Calculated properties

Formula  Symmetry  Theory  Result
Fe2Cl3F  C2/m  DFT-HSE06  sizes of the largest moments within atomic spheres (Fe) 3.50 μB; sizes of the largest moments within atomic spheres (F) 0.10 μB
AlCrO2Cl2  Pmm2  DFT-HSE06  sizes of the largest moments within atomic spheres (Cr) 2.44 μB